DFT results

PET-MAD-S 1.6 (machine-learned potential) gives the CsAc$_2$F$_7$ (100) surface (Cmmm) (3.9 Å thick layer) an E$_{surf}$ of 0.48 J/m^2. DFT (r2SCAN) gives a neutral Nb vacancy in NbVRu2 (P4/mmm) (32-atom cell, from the pure elements) an energy of formation of 2.53 eV. DD-RSH-CAM gives In2Ga2SnO8 (P-1) a calculated width of the largest electronic gap close to E$_F$ of 4.615 eV and a calculated E$_{gap}$ (HOMO-LUMO) of 4.615 eV. hybrid DFT (HSE06) gives NbAuAl (P6$_3$/mmc) (remark: doubtful: it includes the strain energy of another functional's geometry) an E$_{form}$ of -0.33 eV/atom. SevenNet-0 (machine-learned potential) gives neutral interstitial H in Hf$_2$AlN MAX phase (32-atom simulation cell, with respect to the elemental phases) an energy of formation of 0.02 eV. hybrid DFT (HSE06) gives La$_2$LuScO$_6$ (P$\bar{6}$m2) a calculated width of the largest electronic gap close to E$_F$ of 4.892 eV and a calculated E$_{gap}$ (HOMO-LUMO) of 4.892 eV. hybrid DFT (HSE06) gives Pt$_6$AgAu$_3$Cu$_4$ (P1) (remark: doubtful: it includes the strain energy of another functional's geometry) an enthalpy of mixing ΔH$_{mix}$ from the C2/m end members Pt$_3$Ag$_2$Cu$_2$ and Pt$_3$Au$_2$Cu$_2$ of -2.207 meV atom⁻¹. hybrid DFT (HSE06) predicts that a (11-20) film of MgYAu4Zn2 (about 9 Å thick, with Ag for the outermost Au) has a work function φ of 3.93 eV. DFT-PBEsol predicts that BaZnInGa$_2$ (Imm2) has a θ$_D$ from elastic constants of 251.3 K. revTPSS predicts that a neutral Ta monovacancy (next to 8 Mo and 6 Ta) in Ta$_3$Mo$_5$ (I4mm) (32-atom host supercell) has a mean density of states in a window of roughly ±0.4 eV centred on E$_F$ of 0.642 states/eV per atom. hybrid DFT (HSE06) predicts that the (010) surface of Ti2VSi3 (Amm2) (9.3 Å film) has a mean density of states in a window of roughly ±0.2 eV centred on E$_F$ of 0.445 states/eV per atom. DFT-PBEsol predicts that Mn$_4$Ru$_8$Sb$_3$As (Pm$\bar{3}$m) has a calculated density of 10.69 g/cc, an avg. NN distance r$_{NN}$ of 2.609 Å, a lattice parameter a of 6.111 Å, an average distance from Sb to its 8 nearest neighbors of 2.672 Å and an average distance from As to its 8 nearest neighbors of 2.572 Å. hybrid DFT (HSE06) predicts that a neutral Sn interstitial in Ca2Ir2InSn3 (Cm) (32-atom cell, from the pure elements) (remark: doubtful: it includes the strain energy of another functional's geometry) has an energy of formation of 2.65 eV. DFT (r2SCAN) gives RhCoNi$_2$Ag$_2$ (P1) (remark: doubtful: it relaxed to a cell whose proportions differ from the given one's by over 8%) a net magnetization of 0.72 Bohr magnetons per atom. DFT (r2SCAN) predicts that the Cs$_2$SbOF$_5$ (100) surface (I4mm) (9.5 Å thick layer) has a calculated energy gap of 3.89 eV. PET-MAD-S 1.6 (machine-learned potential) gives a substitutional Au impurity at the Zn site in ScZr$_2$Rh$_4$Zn (R$\bar{3}$m) (1 out of 4) a substitution energy E$_{sub}$ of 0.28 eV.